Compound, System, Method, Remark, "Average adsorption energy per N atom relative to NH3(g) − 3/2 H2(g), negative if exothermic [eV]"
Ru(10-11) surface bearing a layer of atomic N, 10.6 at./nm² of N, rev-vdW-DF2, "this method missed its lab check on pure metals; metastable, as a structure with two adatoms bonded lies lower", 0.37
layer of atomic N on the Si-terminated C49-TiSi2(021) surface, "axes a < c < b, 4.9 N atoms/nm²", RPBE on rescaled rev-vdW-DF2 geometries, the same calculation in rev-vdW-DF2 missed its lab check on pure metals; the real surface would probably be partly covered by its own adatoms, 0.06
a layer of atomic N on the stepped Rh(211) surface, 5.6 N atoms/nm², BEEF-vdW on rescaled rev-vdW-DF2 geometries, "the same calculation in rev-vdW-DF2 missed its lab check on pure metals; metastable, as a structure with two adatoms bonded lies lower", 0.71
atomic N adlayer on the Si-terminated IrSi(011) surface, "b < a < c, N coverage 5.1 nm⁻²", r2SCAN+rVV10 on rescaled rev-vdW-DF2 geometries, "the same calculation in rev-vdW-DF2 missed its lab check on pure metals; the layer reconstructs the surface, and other reconstructions may be lower; metastable, as a structure with two adatoms bonded lies lower", 1.70